First-principles data

3C-SiC [F-43m], silicon-site gold, 3C polytype, charge +2, spin 1/2, about C3v symmetry, nucleus: C with 4 Si at 1.88 to 1.89 Å, 6.38 Å from the atom with the most spin, mean of 3 alike / r2SCAN on HSE06 geometries / site spin magnetisation (Voronoi-cell integration) 0.018 electrons
ferroelectric orthorhombic HfO₂, hafnium-site tantalum paired with hafnium-site scandium, charge +1, spin 1/2, about C1 symmetry, nucleus: Hf with 7 O at 2.01 to 2.24 Å, 2.24 Å from the atom with the most spin / DD-PBE0 on HSE06 geometries (remark: the electron may be partly the host's own) / site spin magnetisation (Voronoi-cell integration) -0.012 electrons
Si, interstitial cobalt paired with gallium on a lattice site, charge 0, spin 1, about C3v symmetry, nucleus: Co with 1 Ga at 2.43 Å and 9 Si at 2.45 to 2.76 Å, part of the defect and with the most spin / HSE06 / site spin magnetisation (Voronoi-cell integration) 1.807 electrons / site-projected net spin of s character (PAW sphere) 0.008 electrons / p-orbital spin population in the atom's PAW sphere 0.008 electrons / atomic d spin population ρ_d (PAW sphere) 1.799 electrons